DFT results

r²SCAN+rVV10 predicts that a neutral missing selenium atom (next to 2 Hf and 1 Sn) in a sheet of Sn2HfS2Se4 (27-atom cell, from the pure elements) (remark: doubtful: it includes the strain energy of another functional's geometry) has a formation enthalpy of 2.01 eV.

HSE06 hybrid DFT predicts that tetragonal Cu4Ge [P4/nbm, tetragonal] has a heat of formation of 0.13 eV per atom.

DFT (PBEsol) predicts that the (001) surface of SrSeO4 [I41/a] (9.1 Å film) has a calculated band-gap energy of 3.69 eV.

vdW-DF predicts that a tantalum substitutional on calcium in orthorhombic calcium zirconium oxide [Pnma, orthorhombic] (1 in 8) (remark: doubtful: it includes the strain energy of another functional's geometry) has an energy of substitution of 6.03 eV.

PBEsol+DMFT predicts that the (110) facet of cubic AlCoIrMg [F-43m, cubic] (8.4 Å film) has a largest local d moment surviving at long times in the paramagnet of 1.077 Bohr magnetons, a largest instantaneous d-shell magnetic moment of 1.559 Bohr magnetons and a quasiparticle mass renormalization of 2.905.

DFT (PBEsol) gives a neutral Mo vacancy (site 1 of 2) in a sheet of WMo2Se6 (27-atom cell) (remark: doubtful) an electron work function of 4.96 eV.

DFT (PBEsol) predicts that hexagonal Al3Ga2PdMg3 [P-62m, hexagonal] has a lowest ω_opt(Γ) (< 0 if imaginary) of 110.7 1/cm.

r2SCAN meta-GGA gives a neutral missing oxygen atom (site 5 of 5) in triclinic MnZnSiO5 [P-1, triclinic] (32-atom cell, from the pure elements) (remark: not the ground state) a formation enthalpy of 2.80 eV.

AM05 predicts that a neutral oxygen interstitial in monoclinic AlMo6Ti [C2/m, monoclinic] (24-atom cell) has a near-Fermi-level density of states (DOS, window half-width ≈ 0.4 eV) of 0.648 states/eV per atom.

MACE-MPA-0 (machine-learned potential) gives trigonal AuNiMn6Ta4 [P-3m1, trigonal] a mean atomic volume of 13.7 Å³/atom.

TASK gives the (100) facet of orthorhombic lanthanum yttriate [Pnma, orthorhombic] (12.1 Å film) (remark: doubtful) a calculated direct band gap of 4.964 eV.

HISS+SOC gives the (110) facet of chalcopyrite cadmium silicon diphosphide (14.0 Å film) a conduction band minimum below the vacuum level of 4.11 eV.

DFT (PBEsol) gives rhombohedral Ni2PtGe4 [R-3m, rhombohedral] a heat of formation of -0.34 eV per atom.

HSE06 hybrid DFT gives a neutral missing silver atom in monoclinic Sn2Cu2Au3Ag [Pm, monoclinic] (32-atom cell, from the pure elements) (remark: doubtful: it includes the strain energy of another functional's geometry) a formation enthalpy of 0.27 eV.

DFT-LDA predicts that a tungsten substitutional on molybdenum in rhombohedral Mn3CrMo2 [R-3m, rhombohedral] (1 in 8) (remark: doubtful: it includes the strain energy of another functional's geometry) has an energy of substitution of 2.57 eV.

BEEF-vdW predicts that an arsenic substitutional on selenium in tetragonal ordered BeSe0.25Te0.75 [P-4m2, tetragonal] (1 in 8) has an energy of substitution of 1.91 eV.

r²SCAN+SOC predicts that P substituting for C (next to 6 Ti) in HfTi4C2N3 [R3m] (1 in 8) (remark: doubtful: it includes the strain energy of another functional's geometry) has an energy of substitution of 1.73 eV.

r2SCAN meta-GGA predicts that orthorhombic ordered Sr0.5Ca0.5Y2O4 [Amm2, orthorhombic] has a G_VRH of 54.10 GPa, a Hill Young's modulus EH of 142.4 GPa, an excess enthalpy over a mechanical mixture of Cmcm SrY2O4 and Cmcm CaY2O4 of 1.522 meV per atom, a Poisson's ratio (Voigt–Reuss–Hill average) of 0.317, a longitudinal sound velocity vl (polycrystalline) of 6.349 km/s and a polycrystalline transverse sound velocity of 3.290 km/s.

rVV10 gives a lead substitutional on tin (site 2 of 2) in trigonal ordered Zr0.5Ti0.5SnSe4 [P3m1, trigonal] (1 in 6) an energy of substitution of 0.95 eV.

rVV10 gives the (010) facet of orthorhombic Zn2NiSc3 [Cmmm, orthorhombic] (13.7 Å film) (remark: doubtful) a near-Fermi-level density of states (DOS, window half-width ≈ 0.2 eV) of 0.830 states/eV per atom.

rVV10 gives a freestanding sheet of monoclinic Nb2ZrTe6 [C2/m, monoclinic] (1 layer) a near-Fermi-level density of states (DOS, window half-width ≈ 0.2 eV) of 0.648 states/eV per atom.

BEEF-vdW predicts that a boron substitutional on oxygen (site 1 of 3) in gamma-trititanium pentaoxide (1 in 20) (remark: doubtful: it includes the strain energy of another functional's geometry) has an energy of substitution of 6.19 eV.

DFT-LDA predicts that a freestanding sheet of monoclinic ordered W0.5Mo0.5O3 [Pm, monoclinic] (1 layer) (remark: doubtful) has a valence band maximum below the vacuum level of 8.46 eV.

r2SCAN meta-GGA predicts that the (11-20) facet of rhombohedral Ta2Hf2C3 [R3m, rhombohedral] (8.0 Å film) has a calculated band-gap energy of 0.00 eV.